[DFT (PBEsol)] Ta2MnFe (110) (space group P4/mmm, No. 123), 6.4 Å thin film: E_vac − EF = 4.7 eV
[hybrid DFT (HSE06)] B3N2As (100) (space group I-4m2, No. 119), 4.2 Å thin film (remark: doubtful: the run may have ended in a false, metastable or unconverged electronic or spin state): calculated bandgap energy = 0.0 eV
[DFT (PBEsol)] YIrSn (space group Pnma), Pd substituting for Ir, 1 in 8: electronic DOS in a window of about ±0.4 eV centered on the Fermi energy = 0.558 states/eV per atom
[r2SCAN+rVV10] KFeTi2O6 (space group C2/c, No. 15), N_O (site 3 of 3), 1 in every 24 substituted (remark: not the ground state; doubtful: it includes the strain energy of another functional's geometry): substitutional energy = 4.7 eV
[WC] AgAu4Sn (space group C2/m, No. 12): calculated bandgap energy = 0.0 eV
[DFT (PBEsol)] HgZn5S3Se3 (space group Pm, No. 6), Hg_S^× (next to 4 Zn), 24-atom supercell, elemental reference states: defect formation enthalpy ΔHf = 3.9 eV
[DFT (PBEsol)] BiTeS (010) (space group C2/m, No. 12), 6.4 Å thin film: E_vac − EF = 4.2 eV
[PET-OMAD-S (machine-learned potential)] Ca2CdBi2 (space group Cmc21): volume per atom = 30 Å^3/atom
[DFT (r2SCAN)] Mn3B2 (101) (space group P4/mbm, No. 127), 7.7 Å thin film: net magnetization = 1.2 μB/atom
[PBEsol+DMFT] Sc2Mn2PbSi (space group Imma, No. 74): maximum PM-phase persistent d-shell moment = 3.414 Bohr magnetons, maximum short-time (τ = 0) d-shell moment = 3.592 Bohr magnetons
[vdW-DF-C09] Mg2TaN3 (110) (space group C2/c, No. 15), 14.9 Å thin film: electron affinity (EA) = 2.3 eV
[DFT (r2SCAN)] TiTa4W5 (110) (space group P4/mmm, No. 123), 9.0 Å thin film: surface energy per unit area = 2.9 J/m²